DFT results

Ca2FeTaO6 (space group R3) (element: Fe) was studied in PBEsol+U+V, where its mean linear-response U equals 6.28 eV, its mean extended Hubbard parameter V for metal–ligand pairs (linear response) equals 1.31 eV and its d-state share of the valence band edge calculated with PBEsol+U+V equals 11 %.
Within PBEsol+U+V, MnTiO4 (space group Cmmm) (element: Mn) is found to have a mean linear-response U of 7.81 eV, a mean extended Hubbard parameter V for metal–ligand pairs (linear response) of 1.45 eV and a d-state share of the valence band edge calculated with PBEsol+U+V of 1 %.